compound & space group & system & functional & remark & result \\
\hline
Ga + Ag system (two neutral atoms in free space) & - & lowest-lying electronic state obtained & scalar-relativistic r2SCAN & - & energy of the HOMO with the atoms 0.7 Å apart -5.04 eV; energy of the HOMO with the atoms 0.8 Å apart -5.60 eV; energy of the HOMO with the atoms 0.9 Å apart -5.57 eV; energy of the HOMO with the atoms 1 Å apart -5.16 eV; energy of the HOMO with the atoms 1.1 Å apart -4.48 eV; energy of the HOMO with the atoms 1.2 Å apart -4.23 eV \\
the aqueous cleavage of the Si-O bond of SiF2-O in the ring SiF2O(SiH2O)3 (a cluster model of SiO2) by HF & - & 3 further explicit waters, etchant at 1 mol/L, an alternative to the lowest path found, associative path & LC-ωPBE-D3(BJ)/SMD//B3LYP-D4 & this method missed its lab check & Gibbs free energy barrier at 25 °C (largest rise from the reactants or any preceding minimum) 47.7 kJ/mol \\
clean tungsten (110) surface & - & reaction C4H12NSi* + H2O → C4H13NSi + OH* at a full inhibitor layer of bis(dimethylamino)dimethylsilane (bound by SiMe2(NMe2)2 → SiC4H12N* + C2H6N*; 1.3 per nm²), 1.48 nm² supercell, gas pressure 10 Pa & transition-state theory on optB88-vdW//r2SCAN+rVV10 & r2SCAN+rVV10 missed its lab check on layers' densities and losses; the products lie above the transition state; with estimated vibrations & lg(k/s⁻¹) for the reaction starting from the adsorbed state, 250 °C 11.6 \\
tetragonal (P42/nmc) Hf0.5Zr0.5O2 with Sn on 6.25% of the cation sites & - & stress-free, one quasi-random Hf15Zr15Sn2O64 cell & r2SCAN+rVV10 & not checked against measurements & shortest cell edge in the pseudocubic setting 5.067 Å; length of the middle pseudocubic axis 5.067 Å; longest cell edge in the pseudocubic setting 5.209 Å \\
amorphous InGaZnO4 with 6.9 OH per nm² & - & C atom (in a molecule with no bond to the surface; bonded to 3 H and N; one of 2 alike) of intact adsorbed SiMe3(NMe2), coverage 0.86 per nm² & PBEsol ΔSCF on r2SCAN+rVV10 geometries & not checked against measurements; one small patch, and a learned potential made the glass; the surface is metastable, as it has a lower form & binding-energy offset of the C 1s XPS peak from that of C bonded to 3 H and one N in gas-phase N-(trimethylsilyl)dimethylamine -0.69 eV \\
the gas-phase dissociative electron attachment e⁻ + AlH2(OSiMe3) → AlH(OSiMe3)⁻ + H & - & - & B2GP-PLYP-D3(BJ)//ωB97X-D3(BJ) & not checked against measurements & thermochemical threshold E$_{th}$(0 K) 2.39 eV \\
CH$_{2}$CCHC(CH$_{2}$)OH* dissociation to CH$_{2}$CCHC(CH$_{2}$)O* + H* at the (111) surface of molybdenum & - & - & optB88-vdW//rev-vdW-DF2 & not checked against measurements & reaction energy with each species adsorbed separately -1.35 eV \\
CF on the (0001) face of low-quartz SiO$_{2}$ bearing 9.7 geminal silanol groups per nm² & - & adsorbed as the whole molecule, 0.70 per square nanometre & RPBE-D3//r2SCAN+rVV10 & the same calculation in r2SCAN+rVV10 missed its lab check; at best metastable, as a reacted form is lower in r2SCAN+rVV10 & adsorbate binding energy E$_{b}$ (more negative = stronger binding) -0.16 eV \\
2H-WS$_{2}$ & P6$_{3}$/mmc & point defect Li$_\text{W}$ & r2SCAN+rVV10 with HSE06 band edges & a charge may not be stable; an unsure finite-size correction & charge-state transition level (2−/3−) referenced to the VBM 1.56 eV; charge-state transition level (2−/3−) under the CBM 0.02 eV \\
anion-substituted rock-salt Al$_{0.67}$Sc$_{0.33}$N with O on 12.5% of the anion sublattice and compensating vacancies on 4.17% of the cation sublattice & - & cell and ions relaxed to zero stress, single Al$_{30}$Sc$_{16}$N$_{42}$O$_{6}$ SQS cell & DFT-PBEsol & the same calculation in HSE06 missed its lab check & computed bandgap energy (counting any defect levels) 1.5 eV \\
SrTiO$_{3}$-based perovskite alloy with 1 La on the Sr sublattice and 1 Sc on the Ti sublattice per 8 formula units & - & one quasi-random cell, stress-free, space group R3, pseudocubic axes a ≤ b ≤ c & r2SCAN+rVV10 & not checked against measurements; the cell is polar, so this may be a frozen ferroelectric's response; omits the quantum motion that keeps real SrTiO3 non-polar; includes local shifts around the defects & P$_{ionic}$ from formal oxidation states 13.2 μC/cm2 \\
Co-doped, O-deficient tetragonal Hf$_{0.5}$Zr$_{0.5}$O$_{2}$ (P42/nmc) with Co on 9.38% of cation sites and compensating vacancies on 4.69% of O sites & - & cell and ions relaxed to zero stress, single Zr$_{15}$Hf$_{14}$Co$_{3}$O$_{61}$ SQS cell & r2SCAN+rVV10 & - & effective CN of O 3.5; mean interatomic distance from O to its bonded neighbors 2.138 Å \\
Ga-doped Si$_{3}$Ge (P-4m2, 3.12% of Ge sites substituted, 3.8×10²⁰ cm⁻³) & - & neutral dopants arranged periodically in an ordered alloy, fixed undoped r2SCAN cell, without spin-orbit interaction & TASK on r2SCAN geometries & not checked against measurements & hole Fermi energy (E$_{v}$ − E$_{F}$) with the acceptors replaced by host atoms and their holes compensated by jellium 0.209 eV \\
rhodium boride Rh$_{2}$B & Pnma & at the r2SCAN equilibrium geometry, lattice constants ordered b < a < c & DFT-PBEsol & - & resistivity–mean free path product for transport along a, constant-λ approximation 11.6 ×10⁻¹⁶ Ω m²; (ρ₀λ)_b, constant mean free path 11.4 ×10⁻¹⁶ Ω m²; (ρ₀λ)_c, constant mean free path 15.3 ×10⁻¹⁶ Ω m²; ρ$_{0λ}$ from the directionally averaged conductivity in the constant-mean-free-path approximation 12.5 ×10⁻¹⁶ Ω m² \\
monoclinic polymorph of Hf$_{0.5}$Zr$_{0.5}$O$_{2}$ (space group P21/c) & - & lattice-matched to the polar phase's (111) plane under +1% biaxial strain, own minimum-energy orientation, cation disorder from a single Hf$_{16}$Zr$_{16}$O$_{64}$ SQS & r2SCAN+rVV10 & - & mean Bader charge on Hf atoms 2.72 e; mean Bader charge on Zr atoms 2.68 e; mean Bader charge on O atoms -1.35 e \\
bare TiN(100) & - & reaction Ru(tmm)(CO)3 → Ru(tmm)(CO)2* + CO* (Ru(tmm)(CO)3 = tricarbonyl(trimethylenemethane)ruthenium) at a full inhibitor layer of butanal (bound by butanal → C4H7O* + ½ H2; 5.6 per nm²), less one molecule per cell,, 1.78 nm² cell, gas at 10 Pa & transition-state theory on r2SCAN+rVV10 & not checked against measurements; the product can fall back, so it assumes a further step that takes 1 s; with estimated vibrations & log10 of net reaction events per site per second at 150 °C, disregarding competing reactions -25.0; log10 of net reaction events per site per second at 250 °C, disregarding competing reactions -20.7; log10 of net reaction events per site per second at 350 °C, disregarding competing reactions -18.6 \\